Compound & Symmetry & Method & Result \\
\hline
La$_3$Zr$_5$N$_8$ & R$\bar{3}$m, no. 166 & r2SCAN & density 7.28 g/cm³; energy above competing phases 71 meV/atom; cohesive energy 6.65 eV/atom; states at Fermi level 0.24 per eV per atom \\
WO(SO$_4$)$_2$ & P2$_1$/c, no. 14 & r²SCAN+rVV10 & density 3.98 g/cm³; energy above competing phases 22 meV/atom; cohesive energy 4.92 eV/atom \\